DFT results

When a Cl atom (in Cl2S, which has no bond to the surface; bonded to S; one of 2 alike) of reacted SOCl2 (split into Cl2S (with no bond to the surface) and O (on Si)) on Si(100)-(2×1), with one Cl on each dimer atom (coverage 0.85 per nm²) is calculated with r2SCAN ΔSCF on r2SCAN+rVV10 geometries (remark: not checked against measurements; other products may be lower; less sure, as electrons probably drifted into a level that the hole pulls down), the Cl 2p3/2 binding energy shift relative to Cl bonded to S in gas-phase SOCl$_{2}$ is -1.06 eV and the final-state component ΔE$_{final}$ of the Cl 2p3/2 shift from Cl bonded to S in SOCl$_{2}$ gas is -1.11 eV.
We ran PBEsol ΔSCF on r2SCAN+rVV10 geometries on a Cl atom (bonded to Ti of the surface; one of 2 alike) of reacted SnCl4 (split into Cl2Sn (on Si and Ti) and 2 × Cl (on Ti)) on bare TiSi$_{2}$ (001) substrate (C54 phase) (adsorption density 0.64 nm⁻²) (remark: not checked against measurements; the thin slab distorts; the surface is metastable, as it has a lower form; other products may be lower) and found that its Cl 2p3/2 BE shift (after adding the work function of the surface without adsorbates, reference: Cl attached to Sn in SnCl$_{4}$ vapor) is -4.37 eV.
We ran r2SCAN ΔSCF on r2SCAN+rVV10 geometries on a Cl atom (in Cl3Ta; bonded to Ta; accepting an H bond from N; Cl-Ta 2.51 Å) of the adsorbed product of the step N-TaCl4* + H → N-TaCl3* + HCl (earlier: TaCl5 binds at N-H and loses Cl as HCl) on θ-TaN(0001), with a full layer of NH in the places of the next N (adsorption density 1.12 nm⁻²) (remark: not checked against measurements; an idealized termination; the program warned about the relaxation's electronic state; the slab is probably too thin, so it may be 0.4 eV off; the product may have lower forms) and found that its ΔE$_{B}$(Cl 2p3/2) + Φ(adsorbate-free surface), relative to the average over 5 Cl bonded to Ta in gaseous TaCl$_{5}$ is -5.62 eV, its initial-state part of the Cl 2p3/2 shift (relative to Cl bonded to Ta in gaseous TaCl5, a mean over 5 such atoms, after adding the adsorbate-free surface's work function) is -4.02 eV and its final-state (screening) part of the Cl 2p3/2 shift (relative to Cl bonded to Ta in gaseous TaCl5, a mean over 5 such atoms, after adding the adsorbate-free surface's work function) is -1.60 eV.
We ran r2SCAN ΔSCF on r2SCAN+rVV10 geometries on a Cl atom (bonded to 3 Pd of the surface) of reacted SiCl4 (split into Cl3Si (on Pd) and Cl (on Pd)) on clean Pd(111) (adsorption density 0.95 nm⁻²) (remark: not checked against measurements; other products may be lower) and found that its Cl 2p3/2 BE shift (after adding the work function of the surface without adsorbates, reference: Cl attached to Si in SiCl$_{4}$ vapor) is -3.44 eV, its Cl 2p3/2 BE shift, initial-state part (adsorbate-free surface WF added, reference: Cl bonded to Si in gas-phase SiCl$_{4}$) is 0.22 eV and its electronic relaxation part of the work-function-corrected chlorine 2p3/2 XPS shift vs. Cl attached to Si in SiCl$_{4}$ vapour (Φ of the adsorbate-free surface added) is -3.66 eV.
We ran HSE06 ΔSCF on r2SCAN+rVV10 geometries on a Cl atom (bonded to Al, and to Si of the surface) of intact adsorbed AlCl3 on bare Si0.5Ge0.5(100), with buckled dimers (p(2×2)) (coverage 0.82 per nm²) (remark: not checked against measurements; one random arrangement of the alloy) and found that its Cl 2p3/2 binding energy shift relative to Cl bonded to Al in gas-phase AlCl$_{3}$ is -1.86 eV.
We ran RPBE ΔSCF on r2SCAN+rVV10 geometries on a Cl atom (bonded to 4 Ta of the surface; one of 2 alike) of the adsorbed product of the step TiCl3* → TiCl2* + Cl* (earlier: TiCl4 dissociates at its bond to Cl) on clean Ta(110) (adsorption density 0.81 nm⁻²) (remark: not checked against measurements; may be in another magnetic state; the product may have lower forms) and found that its Cl 2p3/2 BE shift (after adding the work function of the surface without adsorbates, reference: Cl attached to Ti in TiCl$_{4}$ vapor) is -1.35 eV.
We ran PBEsol ΔSCF on r2SCAN+rVV10 geometries on a Cl atom (bonded to Hf; one of 4 alike) of intact adsorbed HfCl4 on β-Si3N4(0001) with 6.0 Si-H and 6.0 NH per nm² (adsorption density 0.67 nm⁻²) (remark: not checked against measurements) and found that its Cl 2p3/2 binding energy shift relative to Cl bonded to Hf in gas-phase HfCl$_{4}$ is -1.77 eV.
We ran r2SCAN ΔSCF on r2SCAN+rVV10 geometries on a Cl atom (in Cl3Ti; bonded to Ti; one of 2 alike) of the adsorbed product of the step O-H* + TiCl4 → O-TiCl3* + HCl on hydroxylated β-Ga2O3(010), with 5.8 terminal OH and 5.8 bridging OH per nm² (coverage 0.73 per nm²) (remark: not checked against measurements; the product may have lower forms) and found that its Cl 2p3/2 binding energy shift relative to Cl bonded to Ti in gas-phase TiCl$_{4}$ is -2.47 eV, its initial-state contribution to the Cl 2p3/2 core-level shift relative to Cl bonded to Ti in gas-phase TiCl$_{4}$ is -1.39 eV and its final-state component ΔE$_{final}$ of the Cl 2p3/2 shift from Cl bonded to Ti in TiCl$_{4}$ gas is -1.08 eV.
When a Cl atom (bonded to Ta; accepting an H bond from O; one of 3 alike) of intact adsorbed TaCl5 on a-HfO$_{2}$ functionalized with OH at 6.7 groups/nm² (adsorption density 0.84 nm⁻²) is calculated with HSE06 ΔSCF on r2SCAN+rVV10 geometries (remark: not checked against measurements; one small patch, and a learned potential made the glass; a bond of the surface opens), the Cl 2p3/2 core-electron binding-energy shift relative to molecular TaCl$_{5}$ in the gas phase, Cl bound to Ta, mean over 5 atoms is -2.96 eV.
We ran r2SCAN ΔSCF on r2SCAN+rVV10 geometries on a Cl atom (no bond to the surface; accepting 3 H bonds from N) of reacted HCl (split into Cl (with no bond to the surface) and H (on N)) on TiN(111) with a full NH adlayer extending the nitrogen sublattice (adsorption density 1.08 nm⁻²) (remark: not checked against measurements; an idealized termination; other products may be lower) and found that its Cl 2p3/2 BE shift (after adding the work function of the surface without adsorbates, reference: Cl attached to H in HCl vapor) is -7.93 eV, its Cl 2p3/2 BE shift, initial-state part (adsorbate-free surface WF added, reference: Cl bonded to H in gas-phase HCl) is -4.69 eV and its electronic relaxation part of the work-function-corrected chlorine 2p3/2 XPS shift vs. Cl attached to H in HCl vapour (Φ of the adsorbate-free surface added) is -3.24 eV.
When a Cl atom (bonded to 3 W of the surface; one of 3 alike) of reacted InCl3 (split into In (on W) and 3 × Cl (on W)) on clean W(110) (adsorption density 0.88 nm⁻²) is calculated with PBEsol ΔSCF on r2SCAN+rVV10 geometries (remark: not checked against measurements; other products may be lower), the Cl 2p3/2 BE shift (after adding the work function of the surface without adsorbates, reference: Cl attached to In in InCl$_{3}$ vapor) is -1.38 eV.
When a Cl atom (in ClFH; bonded to H and F) of reacted ClF3 (split into ClF (on H) and 2 × F (on Ge)) on Ge(100)-(2×1) with two H atoms per dimer, one at each end (adsorption density 0.78 nm⁻²) is calculated with PBEsol ΔSCF on r2SCAN+rVV10 geometries (remark: not checked against measurements; other products may be lower; less sure, as electrons probably drifted into a level that the hole pulls down), the shift in Cl 2p3/2 core ionisation energy relative to chlorine attached to 3 F in ClF$_{3}$ gas is -8.81 eV.
We ran PBEsol ΔSCF on r2SCAN+rVV10 geometries on a Cl atom (bonded to B) of intact adsorbed BCl3 on hydroxylated (0001) slab of wurtzite ZnO (bridging OH: 5.6 nm⁻²) (adsorption density 0.92 nm⁻²) (remark: not checked against measurements; the slab has an unscreened polarization field; at best metastable, as a reacted form is lower; a bond of the surface opens) and found that its Cl 2p3/2 binding energy shift relative to Cl bonded to B in gas-phase BCl$_{3}$ is -4.73 eV.
We ran r2SCAN ΔSCF on r2SCAN+rVV10 geometries on a Cl atom (bonded to 3 Ti of the surface) of the adsorbed product of the step MoCl5 → MoCl4* + Cl* on clean Ti(0001) (adsorption density 0.84 nm⁻²) (remark: not checked against measurements; the product may have lower forms) and found that its Cl 2p3/2 BE shift (after adding the work function of the surface without adsorbates, reference: Cl attached to H in HCl vapor) is -3.18 eV, its Cl 2p3/2 BE shift, initial-state part (adsorbate-free surface WF added, reference: Cl bonded to H in gas-phase HCl) is 0.92 eV and its electronic relaxation part of the work-function-corrected chlorine 2p3/2 XPS shift vs. Cl attached to H in HCl vapour (Φ of the adsorbate-free surface added) is -4.10 eV.
When a Cl atom (bonded to Al of the surface; accepting 2 H bonds from O) of reacted SiH2Cl2 (split into ClH2Si (on O) and Cl (on Al)) on hydroxylated α-Al2O3(1-102), with 4.1 terminal OH and 4.1 bridging OH per nm² (coverage 0.82 per nm²) is calculated with PBEsol ΔSCF on r2SCAN+rVV10 geometries (remark: not checked against measurements; other products may be lower), the Cl 2p3/2 binding energy shift relative to Cl bonded to Si in gas-phase SiH$_{2}$Cl$_{2}$ is -2.55 eV.
We ran PBEsol ΔSCF on r2SCAN+rVV10 geometries on a Cl atom (in Cl4Hf; bonded to Hf; Cl-Hf 2.37 Å) of reacted HfCl4 (turned into Cl4H2HfS (with H2S from the slab, on S and Zn)) on zinc-blende ZnS(110), with one H2S for each top Zn, a third of them split into SH and H (coverage 0.82 per nm²) (remark: not checked against measurements; the surface is metastable, as it has a lower form; other products may be lower) and found that its Cl 2p3/2 binding energy shift relative to Cl bonded to Hf in gas-phase HfCl$_{4}$ is -2.28 eV.
When a Cl atom (in Cl4W; bonded to W, and to Ir of the surface; one of 3 alike) of the adsorbed product of the step WCl5 → WCl4* + Cl* on clean Ir(111) (adsorption density 0.98 nm⁻²) is calculated with PBEsol ΔSCF on r2SCAN+rVV10 geometries (remark: not checked against measurements; the product may have lower forms), the Cl 2p3/2 BE shift (after adding the work function of the surface without adsorbates, reference: Cl attached to H in HCl vapor) is -3.00 eV.
We ran PBEsol ΔSCF on r2SCAN+rVV10 geometries on a Cl atom (in Cl2HSi; bonded to Si, and to Al of the surface) of reacted SiHCl3 (split into Cl2HSi (on Al and N) and Cl (on Al)) on bare AlN(10-10) (coverage 1.08 per nm²) (remark: not checked against measurements; other products may be lower) and found that its Cl 2p3/2 binding energy shift relative to Cl bonded to Si in gas-phase SiHCl$_{3}$ is -1.37 eV.
We ran RPBE ΔSCF on r2SCAN+rVV10 geometries on a Cl atom (bonded to W, and to Si of the surface; one of 2 alike) of intact adsorbed WCl5 on clean (010)-oriented NiSi surface (Pnma convention, b shorter than a and c) (adsorption density 0.89 nm⁻²) (remark: not checked against measurements; the thin slab distorts; the surface is metastable, as it has a lower form; at best metastable, as a reacted form is lower) and found that its Cl 2p3/2 BE shift (after adding the work function of the surface without adsorbates, reference: Cl attached to H in HCl vapor) is -3.71 eV.
We ran PBEsol ΔSCF on r2SCAN+rVV10 geometries on a Cl atom (bonded to Mo, and to Y of the surface; Cl-Mo 2.42 Å, Cl-surface Y 3.08 Å) of intact adsorbed MoO2Cl2 on C-type (bixbyite) Y$_{2}$O$_{3}$(111) without adsorbates (adsorption density 0.52 nm⁻²) (remark: not checked against measurements; partly dissociated, with a bond stretched by over 18%; at best metastable, as a reacted form is lower) and found that its Cl 2p3/2 binding energy shift relative to Cl bonded to Mo in gas-phase MoO$_{2}$Cl$_{2}$ is -2.38 eV.
We ran PBEsol ΔSCF on r2SCAN+rVV10 geometries on a Cl atom (no bond to the surface; accepting 3 H bonds from N) of reacted HCl (split into Cl (with no bond to the surface) and H (on N)) on SiO$_{2}$(101) (α-cristobalite, 4.9 NH$_{2}$ nm⁻²) (adsorption density 0.61 nm⁻²) (remark: not checked against measurements; one of several forms of this termination; the surface is metastable, as it has a lower form; other products may be lower) and found that its Cl 2p3/2 binding energy shift relative to Cl bonded to H in gas-phase HCl is -5.93 eV.
We ran r2SCAN ΔSCF on r2SCAN+rVV10 geometries on a Cl atom (in ClF; bonded to F, and to O of the surface) of reacted ClF3 (split into ClF2 (on In and O) and F (on In)) on C-type (bixbyite) In$_{2}$O$_{3}$(111) without adsorbates (adsorption density 0.56 nm⁻²) (remark: not checked against measurements; other products may be lower; less sure, as electrons probably drifted into a level that the hole pulls down) and found that its shift in Cl 2p3/2 core ionisation energy relative to chlorine attached to 3 F in ClF$_{3}$ gas is -3.82 eV and its Cl 2p3/2 BE shift due to final-state effects, referenced to Cl with 3 bonded F neighbors in ClF$_{3}$ vapor is -2.56 eV.
When a Cl atom (bonded to Si of the surface) of reacted SiCl4 (split into Cl3Si (on C and Si) and Cl (on Si)) on bare 4H-SiC(11-20) (coverage 0.93 per nm²) is calculated with r2SCAN ΔSCF on r2SCAN+rVV10 geometries (remark: not checked against measurements; other products may be lower), the Cl 2p3/2 binding energy shift relative to Cl bonded to Si in gas-phase SiCl$_{4}$ is -2.50 eV, the initial-state contribution to the Cl 2p3/2 core-level shift relative to Cl bonded to Si in gas-phase SiCl$_{4}$ is -0.70 eV and the final-state component ΔE$_{final}$ of the Cl 2p3/2 shift from Cl bonded to Si in SiCl$_{4}$ gas is -1.80 eV.
We ran HSE06 ΔSCF on r2SCAN+rVV10 geometries on a Cl atom (in Cl3Ge; bonded to Ge) of reacted GeCl4 (split into Cl3Ge (on O and Zr) and Cl (on Zr)) on ZrO$_{2}$($\bar{1}$11) (monoclinic, clean surface) (adsorption density 0.75 nm⁻²) (remark: not checked against measurements; other products may be lower) and found that its Cl 2p3/2 binding energy shift relative to Cl bonded to Ge in gas-phase GeCl$_{4}$ is -0.97 eV.
We ran HSE06 ΔSCF on r2SCAN+rVV10 geometries on a Cl atom (bonded to Mo, and to In of the surface) of intact adsorbed MoO2Cl2 on bare (110) face of In$_{0.5}$Ga$_{0.5}$As (adsorption density 0.69 nm⁻²) (remark: not checked against measurements; the alloy is an ordered stand-in) and found that its Cl 2p3/2 binding energy shift relative to Cl bonded to Mo in gas-phase MoO$_{2}$Cl$_{2}$ is -2.89 eV.
We ran RPBE ΔSCF on r2SCAN+rVV10 geometries on a Cl atom (bonded to W, and to Rh of the surface; one of 2 alike) of intact adsorbed WCl6 on clean Rh(111) (adsorption density 1.01 nm⁻²) (remark: not checked against measurements; at best metastable, as a reacted form is lower) and found that its Cl 2p3/2 BE shift (after adding the work function of the surface without adsorbates, reference: Cl attached to W in WCl$_{6}$ vapor) is -2.03 eV.
When a Cl atom (in Cl3Si; bonded to Si; one of 2 alike) of reacted SiCl4 (split into Cl3Si (on Cu and O) and Cl (on Cu)) on bare Cu2O(111) (coverage 0.81 per nm²) is calculated with HSE06 ΔSCF on r2SCAN+rVV10 geometries (remark: not checked against measurements; another termination may be more stable; the surface is metastable, as it has a lower form; includes a rearrangement of the slab; other products may be lower; less sure, as electrons probably drifted into a level that the hole pulls down), the Cl 2p3/2 binding energy shift relative to Cl bonded to Si in gas-phase SiCl$_{4}$ is -1.14 eV.
When a Cl atom (bonded to Al; accepting an H bond from O; one of 3 alike) of intact adsorbed AlCl3 on hydroxylated anatase TiO$_{2}$(001) slab with 4.7 terminally bound OH per nm² of surface (adsorption density 0.78 nm⁻²) is calculated with PBEsol ΔSCF on r2SCAN+rVV10 geometries (remark: not checked against measurements; the real surface's full reconstruction is left out), the Cl 2p3/2 binding energy shift relative to Cl bonded to Al in gas-phase AlCl$_{3}$ is -2.05 eV.
We ran HSE06 ΔSCF on r2SCAN+rVV10 geometries on a Cl atom (in Cl3Si; bonded to Si; Cl-Si 2.03 Å; one of 2 alike) of the adsorbed product of the step Si2Cl6 → SiCl3* + SiCl3* (SiCl3 = trichlorosilyl) on bare MgO(100) (coverage 0.71 per nm²) (remark: not checked against measurements; the product may have lower forms) and found that its Cl 2p3/2 binding energy shift relative to Cl bonded to Si in gas-phase Si$_{2}$Cl$_{6}$ is -1.54 eV.
When a Cl atom (bonded to 3 Pt of the surface) of the adsorbed product of the step SiCl4 → SiCl3* + Cl* on clean Pt(111) (adsorption density 0.94 nm⁻²) is calculated with PBEsol ΔSCF on r2SCAN+rVV10 geometries (remark: not checked against measurements; the program warned about the relaxation's electronic state; the product may have lower forms), the Cl 2p3/2 BE shift (after adding the work function of the surface without adsorbates, reference: Cl attached to Si in SiCl$_{4}$ vapor) is -2.29 eV.
We ran PBEsol ΔSCF on r2SCAN+rVV10 geometries on a Cl atom (bonded to 2 La of the surface; accepting 2 H bonds from O) of reacted HCl (split into Cl (on La) and H (on O)) on hydroxylated hexagonal La2O3(0001), with 10.0 OH per nm² (coverage 0.83 per nm²) (remark: not checked against measurements; one of several forms of this termination; the surface is metastable, as it has a lower form; other products may be lower; a little less sure, as it converged slowly) and found that its Cl 2p3/2 binding energy shift relative to Cl bonded to H in gas-phase HCl is -5.60 eV.
We ran r2SCAN ΔSCF on r2SCAN+rVV10 geometries on a Cl atom (bonded to Si of the surface) of reacted WCl6 (split into Cl5W (on Co and Si) and Cl (on Si)) on adsorbate-free (111) surface of CoSi$_{2}$ with Si/Co/Si as its top three atomic layers (adsorption density 0.91 nm⁻²) (remark: not checked against measurements; other products may be lower) and found that its Cl 2p3/2 BE shift (after adding the work function of the surface without adsorbates, reference: Cl attached to W in WCl$_{6}$ vapor) is -2.12 eV, its Cl 2p3/2 BE shift, initial-state part (adsorbate-free surface WF added, reference: Cl bonded to W in gas-phase WCl$_{6}$) is -0.33 eV and its electronic relaxation part of the work-function-corrected chlorine 2p3/2 XPS shift vs. Cl attached to W in WCl$_{6}$ vapour (Φ of the adsorbate-free surface added) is -1.79 eV.